Calculated properties

intermetallic Y2TaNbSn2 [P-4m2, tetragonal] (sheared by +3% between the [110] and [001] axes) was studied in MVS, where its computed electronic band gap equals 0.00 eV.
Within DFT-r2SCAN, cobalt metaphosphate [P-31m, trigonal] (fixed CoAs2O6 cell) is found to have a computed electronic band gap of 1.83 eV.
Within BLYP, HfAuSi2 (hafnium gold silicide) [P4/nmm, tetragonal] is found to have a computed electronic band gap of 0.00 eV.
Within DD-r2SCANH, lithium trisilicate [Pbcm, orthorhombic] (-0.8% uniaxial deformation along [100]) is found to have a computed electronic band gap of 9.84 eV.
Sc6TeSe4 [C2/m, monoclinic] was studied in DFT-HSE06, where its computed electronic band gap equals 0.00 eV.
RuPdSb (ruthenium palladium antimonide) [F-43m, cubic] was studied in WC, where its computed electronic band gap equals 0.00 eV.
intermetallic Fe2Co2Ni3 [Cmmm, orthorhombic] was studied in DFT-r2SCAN, where its computed electronic band gap equals 0.00 eV.
Cs3RhF6 (cesium rhodium fluoride) [R-3, rhombohedral] was studied in GW (G0W0@HSE06), where its computed electronic band gap equals 6.97 eV.